Simulation summary

Formula & Space group & System & Theory & Remark & Result \\
\hline
CuAl₂ (copper dialuminide) & I4/mcm, no. 140 & Pᵢ migration, in the fastest direction, along [001], under 1 bar of P2, as if the solution stayed dilute and no compound formed & r²SCAN+rVV10 + harmonic transition-state theory on rescaled r²SCAN geometries and vibrations & not checked against measurements & log10 of the permeability in atoms/(m s) (100 °C) 10.9; log10 of the permeability in atoms/(m s) (400 °C) 14.0; log10 of the permeability in atoms/(m s) (800 °C) 15.4 \\
Co & Fm-3m & N migration by the interstitial mechanism, ferromagnetic, under 1 bar of N2, as if the solution stayed dilute and no compound formed & r²SCAN + harmonic transition-state theory on rescaled RPBE geometries and vibrations & the same calculation in RPBE missed its lab check on diffusivities; this functional tends to overestimate metals' moments & log10 of the permeability in atoms/(m s) (100 °C) -18.1; log10 of the permeability in atoms/(m s) (400 °C) -1.9; log10 of the permeability in atoms/(m s) (800 °C) 5.7 \\
ScAl & Pm3̄m, no. 221 & Fᵢ migration, under 1 bar each of HF and H2, as if the solution stayed dilute and no compound formed & r²SCAN + harmonic transition-state theory & not checked against measurements & log10 of the permeability in atoms/(m s) (800 °C) 14.8 \\
NiAl (nickel monoaluminide) & Pm3̄m, no. 221 & Arᵢ migration, under 1 bar of Ar, as if the solution stayed dilute and no compound formed & PBEsol + harmonic transition-state theory on rescaled r²SCAN geometries and vibrations & not checked against measurements; the small cell strains the interstitial, raising its energy; the small cell strains the saddle, raising its energy & log10 of the permeability in atoms/(m s) (100 °C) -134.2; log10 of the permeability in atoms/(m s) (400 °C) -67.5; log10 of the permeability in atoms/(m s) (800 °C) -36.6 \\